Relaxed structures from a DFT study of W(CH3) adsorbed on Si-terminated tetragonal WSi2(112) precovered with 4.8 CH per nm²

They can include metastable forms and reference structures, such as a clean host or a free molecule. Learned potentials proposed many of the starting structures, and made any amorphous part.

A slab (C7H9Si60W25), relaxed in rev-vdW-DF2 with the first 48 atoms held:
101
Lattice="12.8777 0 0 -3.2607 9.6582 0 0 0 25" pbc="T T F"
Si 3.079 3.092 6
Si 9.518 3.092 6
Si -0.154 6.311 6
Si 6.285 6.311 6
Si 3.051 9.531 6
Si 9.49 9.531 6
Si 5.51 2.3 6.67
Si 11.949 2.3 6.67
Si 2.276 5.519 6.67
Si 8.715 5.519 6.67
Si -0.957 8.739 6.67
Si 5.482 8.739 6.67
W 1.479 1.485 7.322
W 7.918 1.485 7.322
W 4.685 4.705 7.322
W 11.124 4.705 7.322
W 1.451 7.924 7.322
W 7.89 7.924 7.322
Si 3.887 0.671 7.973
Si 10.326 0.671 7.973
Si 0.654 3.89 7.973
Si 7.093 3.89 7.973
Si 3.86 7.109 7.973
Si 10.299 7.109 7.973
Si 3.085 3.098 8.643
Si 9.524 3.098 8.643
Si -0.148 6.317 8.643
Si 6.29 6.317 8.643
Si 3.057 9.537 8.643
Si 9.496 9.537 8.643
W 5.493 2.283 9.294
W 11.932 2.283 9.294
W 2.26 5.503 9.294
W 8.699 5.503 9.294
W -0.973 8.722 9.294
W 5.465 8.722 9.294
Si 1.462 1.468 9.946
Si 7.901 1.468 9.946
Si 4.668 4.688 9.946
Si 11.107 4.688 9.946
Si 1.435 7.907 9.946
Si 7.874 7.907 9.946
Si 3.893 0.676 10.616
Si 10.332 0.676 10.616
Si 0.66 3.896 10.616
Si 7.099 3.896 10.616
Si 3.866 7.115 10.616
Si 10.304 7.115 10.616
W 3.08 3.095 11.22
W 6.266 6.306 11.254
W 3.054 9.549 11.337
W 9.501 9.54 11.276
W 9.537 3.087 11.384
W -0.15 6.321 11.389
Si 5.502 2.316 11.891
Si 11.957 2.277 11.978
Si 2.272 5.504 11.963
Si 8.691 5.482 11.958
Si -0.985 8.744 11.972
Si 5.451 8.718 11.952
Si 1.513 1.524 12.505
Si 7.862 7.908 12.472
Si 4.67 4.686 12.554
Si 7.936 1.519 12.739
Si 1.454 7.93 12.708
Si 11.173 4.72 12.758
W 10.36 0.619 13.183
W 3.885 0.755 13.166
W 0.747 3.837 13.172
W 7.04 3.939 13.184
W 3.903 7.085 13.201
W 10.228 7.142 13.17
Si 3.057 3.067 13.906
Si 9.255 9.288 13.926
Si 2.865 9.586 13.911
Si 9.7 3.096 14.044
Si 6.207 6.27 14.1
Si -0.239 6.491 14.052
Si 5.389 2.435 14.456
Si 8.573 5.793 14.508
Si 5.668 8.679 14.478
Si 2.463 5.467 14.577
Si -0.28 2.182 14.706
Si -1.036 9.473 14.753
C 10.799 2.024 15.028
C 8.412 4.019 14.964
C 0.695 5.226 14.974
C -1.238 7.664 15.014
C 3.903 8.561 14.994
W 4.687 4.64 15.229
C 0.591 0.606 15.277
H 10.388 1.725 16
H 8.127 3.65 15.954
H 0.359 4.975 15.985
H -1.568 7.264 15.983
H 3.538 8.292 15.99
H 0.166 0.16 16.199
C 4.757 4.541 17.342
H 5.792 4.354 17.684
H 4.461 5.548 17.702
H 4.099 3.798 17.82

A slab (C7H9Si60W25), relaxed in rev-vdW-DF2 with the first 48 atoms held:
101
Lattice="12.8777 0 0 -3.2607 9.6582 0 0 0 25" pbc="T T F"
Si 3.079 3.092 6
Si 9.518 3.092 6
Si -0.154 6.311 6
Si 6.285 6.311 6
Si 3.051 9.531 6
Si 9.49 9.531 6
Si 5.51 2.3 6.67
Si 11.949 2.3 6.67
Si 2.276 5.519 6.67
Si 8.715 5.519 6.67
Si -0.957 8.739 6.67
Si 5.482 8.739 6.67
W 1.479 1.485 7.322
W 7.918 1.485 7.322
W 4.685 4.705 7.322
W 11.124 4.705 7.322
W 1.451 7.924 7.322
W 7.89 7.924 7.322
Si 3.887 0.671 7.973
Si 10.326 0.671 7.973
Si 0.654 3.89 7.973
Si 7.093 3.89 7.973
Si 3.86 7.109 7.973
Si 10.299 7.109 7.973
Si 3.085 3.098 8.643
Si 9.524 3.098 8.643
Si -0.148 6.317 8.643
Si 6.29 6.317 8.643
Si 3.057 9.537 8.643
Si 9.496 9.537 8.643
W 5.493 2.283 9.294
W 11.932 2.283 9.294
W 2.26 5.503 9.294
W 8.699 5.503 9.294
W -0.973 8.722 9.294
W 5.465 8.722 9.294
Si 1.462 1.468 9.946
Si 7.901 1.468 9.946
Si 4.668 4.688 9.946
Si 11.107 4.688 9.946
Si 1.435 7.907 9.946
Si 7.874 7.907 9.946
Si 3.893 0.676 10.616
Si 10.332 0.676 10.616
Si 0.66 3.896 10.616
Si 7.099 3.896 10.616
Si 3.866 7.115 10.616
Si 10.304 7.115 10.616
W 3.081 3.093 11.224
W 9.539 3.086 11.326
W 6.28 6.297 11.255
W 9.498 9.538 11.277
W -0.159 6.333 11.387
W 3.046 9.556 11.393
Si 8.72 5.487 11.878
Si -0.991 8.758 11.947
Si 5.489 2.303 11.964
Si 11.953 2.279 11.974
Si 2.259 5.52 11.963
Si 5.467 8.706 11.966
Si 1.497 1.538 12.516
Si 4.65 4.701 12.545
Si 7.871 7.894 12.488
Si 7.933 1.507 12.71
Si 11.169 4.702 12.741
Si 1.453 7.955 12.728
W 10.355 0.646 13.162
W 3.825 0.778 13.19
W 0.71 3.86 13.167
W 7.113 3.941 13.204
W 3.913 7.063 13.184
W 10.232 7.135 13.207
Si 3.054 3.114 13.911
Si 9.431 3.101 13.916
Si 9.218 9.298 13.935
Si 6.244 6.251 14.032
Si 3.112 9.489 14.004
Si -0.204 6.637 14.077
Si 8.665 5.623 14.339
Si 2.417 5.456 14.545
Si 5.861 8.567 14.526
Si -0.5 2.216 14.63
Si 5.455 2.539 14.564
Si -1.14 9.595 14.775
C 0.642 5.281 14.949
C 5.2 0.799 15.001
C 10.552 2.119 14.987
C -1.267 7.776 15.031
C 4.127 8.368 15.039
W 4.659 4.754 15.201
C 0.458 0.688 15.291
H 4.986 0.446 16.014
H 10.153 1.809 15.96
H 0.313 5.028 15.963
H -1.662 7.358 15.967
H 3.716 8.165 16.032
H 0.038 0.243 16.215
C 4.387 4.875 17.29
H 4.298 5.934 17.599
H 5.371 4.504 17.663
H 3.594 4.297 17.783

A slab (C6H6Si60W24), relaxed in rev-vdW-DF2 with the first 48 atoms held:
96
Lattice="12.8777 0 0 -3.2607 9.6582 0 0 0 25" pbc="T T F"
Si 3.079 3.092 6
Si 9.518 3.092 6
Si -0.154 6.311 6
Si 6.285 6.311 6
Si 3.051 9.531 6
Si 9.49 9.531 6
Si 5.51 2.3 6.67
Si 11.949 2.3 6.67
Si 2.276 5.519 6.67
Si 8.715 5.519 6.67
Si -0.957 8.739 6.67
Si 5.482 8.739 6.67
W 1.479 1.485 7.322
W 7.918 1.485 7.322
W 4.685 4.705 7.322
W 11.124 4.705 7.322
W 1.451 7.924 7.322
W 7.89 7.924 7.322
Si 3.887 0.671 7.973
Si 10.326 0.671 7.973
Si 0.654 3.89 7.973
Si 7.093 3.89 7.973
Si 3.86 7.109 7.973
Si 10.299 7.109 7.973
Si 3.085 3.098 8.643
Si 9.524 3.098 8.643
Si -0.148 6.317 8.643
Si 6.29 6.317 8.643
Si 3.057 9.537 8.643
Si 9.496 9.537 8.643
W 5.493 2.283 9.294
W 11.932 2.283 9.294
W 2.26 5.503 9.294
W 8.699 5.503 9.294
W -0.973 8.722 9.294
W 5.465 8.722 9.294
Si 1.462 1.468 9.946
Si 7.901 1.468 9.946
Si 4.668 4.688 9.946
Si 11.107 4.688 9.946
Si 1.435 7.907 9.946
Si 7.874 7.907 9.946
Si 3.893 0.676 10.616
Si 10.332 0.676 10.616
Si 0.66 3.896 10.616
Si 7.099 3.896 10.616
Si 3.866 7.115 10.616
Si 10.304 7.115 10.616
W 3.092 3.099 11.252
W 6.272 6.308 11.259
W 3.058 9.536 11.337
W 9.495 9.533 11.274
W 9.518 3.095 11.388
W -0.152 6.318 11.392
Si 5.518 2.303 11.861
Si 2.274 5.512 11.948
Si 8.708 5.491 11.95
Si 5.458 8.742 11.943
Si 11.95 2.277 11.973
Si -0.988 8.741 11.978
Si 1.507 1.52 12.493
Si 7.849 7.897 12.499
Si 4.688 4.722 12.608
Si 1.446 7.939 12.702
Si 7.943 1.513 12.759
Si 11.172 4.725 12.76
W 10.373 0.626 13.181
W 3.881 0.753 13.171
W 0.738 3.833 13.162
W 7.045 3.939 13.221
W 3.899 7.108 13.195
W 10.237 7.149 13.171
Si 3.02 3.066 13.894
Si 6.233 6.305 13.927
Si 9.242 9.274 13.94
Si 2.86 9.596 13.919
Si 9.737 3.116 14.064
Si -0.192 6.457 14.06
Si 5.347 2.522 14.321
Si 2.528 5.4 14.486
Si 8.572 5.821 14.518
Si 5.671 8.686 14.472
Si -0.276 2.16 14.697
Si -1.05 9.399 14.723
C 10.81 2.021 15.039
C 8.45 4.043 14.963
C 0.767 5.21 14.98
C -1.233 7.599 15.018
C 3.907 8.566 14.992
C 0.605 0.585 15.269
H 8.136 3.677 15.945
H 10.397 1.722 16.01
H 0.435 4.959 15.992
H -1.549 7.202 15.992
H 3.549 8.287 15.988
H 0.189 0.16 16.204
